{"compound": "CaCdGe", "space_group": "#189", "method": "r2SCAN", "mean Ca Bader volume [Å³]": 14.5, "mean Cd Bader volume [Å³]": 23.8, "mean Ge Bader volume [Å³]": 30.6}
{"compound": "CsZn2(BO3)Cl2", "space_group": "#155", "method": "r2SCAN", "mean Cs Bader volume [Å³]": 39.3, "mean Zn Bader volume [Å³]": 11.5, "mean B Bader volume [Å³]": 1.7, "mean O Bader volume [Å³]": 16.8, "mean Cl Bader volume [Å³]": 37.0}
{"compound": "MgPd2Zn2Ga2", "space_group": "#166", "method": "r2SCAN", "mean Mg Bader volume [Å³]": 5.5, "mean Pd Bader volume [Å³]": 21.0, "mean Zn Bader volume [Å³]": 14.5, "mean Ga Bader volume [Å³]": 16.5}
{"compound": "Sc6RhPd5", "space_group": "#65", "method": "r2SCAN", "mean Sc Bader volume [Å³]": 10.8, "mean Rh Bader volume [Å³]": 25.1, "mean Pd Bader volume [Å³]": 24.4}
{"compound": "NpCo2B6", "space_group": "#71", "method": "r2SCAN", "mean Np Bader volume [Å³]": 16.6, "mean Co Bader volume [Å³]": 9.0, "mean B Bader volume [Å³]": 7.4}
{"compound": "C6H3FeN2O5", "space_group": "C2/c", "method": "r2SCAN+rVV10", "mean Fe Bader volume [Å³]": 7.8, "mean C Bader volume [Å³]": 6.7, "mean O Bader volume [Å³]": 15.4, "mean N Bader volume [Å³]": 13.5, "mean H Bader volume [Å³]": 5.3}
{"compound": "SrScIn2", "space_group": "#123", "method": "r2SCAN", "mean Sr Bader volume [Å³]": 21.2, "mean Sc Bader volume [Å³]": 14.1, "mean In Bader volume [Å³]": 37.0}
{"compound": "C10H12N6O4S2", "space_group": "#2", "method": "r2SCAN+rVV10", "mean C Bader volume [Å³]": 9.1, "mean H Bader volume [Å³]": 4.8, "mean O Bader volume [Å³]": 17.5, "mean N Bader volume [Å³]": 14.9, "mean S Bader volume [Å³]": 14.2}
{"compound": "Cr4Rh4Pt5", "space_group": "#87", "method": "r2SCAN", "mean Cr Bader volume [Å³]": 9.8, "mean Rh Bader volume [Å³]": 15.1, "mean Pt Bader volume [Å³]": 17.0}
{"compound": "HfOsSi", "space_group": "Ima2", "method": "r2SCAN", "mean Hf Bader volume [Å³]": 12.4, "mean Os Bader volume [Å³]": 20.0, "mean Si Bader volume [Å³]": 14.2}
{"compound": "K2BaUI8", "space_group": "#10", "method": "r2SCAN+U", "mean K Bader volume [Å³]": 24.0, "mean Ba Bader volume [Å³]": 30.7, "mean U Bader volume [Å³]": 22.0, "mean I Bader volume [Å³]": 59.5}
{"compound": "Y2RhPt9", "space_group": "#123", "method": "r2SCAN", "mean Y Bader volume [Å³]": 12.0, "mean Rh Bader volume [Å³]": 13.8, "mean Pt Bader volume [Å³]": 17.8}
{"compound": "La2Cd2SbPO2", "space_group": "#99", "method": "r2SCAN", "mean La Bader volume [Å³]": 20.6, "mean Cd Bader volume [Å³]": 19.8, "mean Sb Bader volume [Å³]": 35.7, "mean P Bader volume [Å³]": 27.9, "mean O Bader volume [Å³]": 13.9}
{"compound": "Sr4P2O", "space_group": "#64", "method": "r2SCAN+rVV10", "mean Sr Bader volume [Å³]": 19.7, "mean P Bader volume [Å³]": 44.3, "mean O Bader volume [Å³]": 15.5}
{"compound": "CsTlPbBr6", "space_group": "#149", "method": "r2SCAN+rVV10", "mean Cs Bader volume [Å³]": 40.6, "mean Tl Bader volume [Å³]": 19.7, "mean Pb Bader volume [Å³]": 25.8, "mean Br Bader volume [Å³]": 42.5}
{"compound": "BaAg9Zn3", "space_group": "#12", "method": "r2SCAN", "mean Ba Bader volume [Å³]": 24.7, "mean Ag Bader volume [Å³]": 19.5, "mean Zn Bader volume [Å³]": 14.6}
{"compound": "Lu2Mo3Si4", "space_group": "Pnma", "method": "r2SCAN", "mean Lu Bader volume [Å³]": 13.7, "mean Mo Bader volume [Å³]": 16.4, "mean Si Bader volume [Å³]": 17.2}
{"compound": "Zr3Mn3Ge2Si", "space_group": "#189", "method": "r2SCAN", "mean Zr Bader volume [Å³]": 14.9, "mean Mn Bader volume [Å³]": 14.2, "mean Ge Bader volume [Å³]": 22.3, "mean Si Bader volume [Å³]": 19.0}
{"compound": "CrFeB2", "space_group": "#26", "method": "r2SCAN", "mean Cr Bader volume [Å³]": 8.5, "mean Fe Bader volume [Å³]": 9.2, "mean B Bader volume [Å³]": 7.8}
{"compound": "La2Pd2In", "space_group": "#127", "method": "r2SCAN", "mean La Bader volume [Å³]": 22.4, "mean Pd Bader volume [Å³]": 25.0, "mean In Bader volume [Å³]": 29.4}
{"compound": "K2ErTmTe4", "space_group": "P2/m", "method": "r2SCAN+rVV10", "mean K Bader volume [Å³]": 22.1, "mean Er Bader volume [Å³]": 17.0, "mean Tm Bader volume [Å³]": 16.7, "mean Te Bader volume [Å³]": 48.8}
{"compound": "Si2Te2I", "space_group": "#2", "method": "r2SCAN+rVV10", "mean Si Bader volume [Å³]": 16.6, "mean Te Bader volume [Å³]": 45.9, "mean I Bader volume [Å³]": 50.3}
{"compound": "orthopyroxene MgGeO3", "method": "r2SCAN", "mean Mg Bader volume [Å³]": 4.7, "mean Ge Bader volume [Å³]": 7.8, "mean O Bader volume [Å³]": 14.6}
{"compound": "CaY2ZrN4", "space_group": "#10", "method": "r2SCAN", "mean Ca Bader volume [Å³]": 11.1, "mean Y Bader volume [Å³]": 12.8, "mean Zr Bader volume [Å³]": 11.7, "mean N Bader volume [Å³]": 15.7}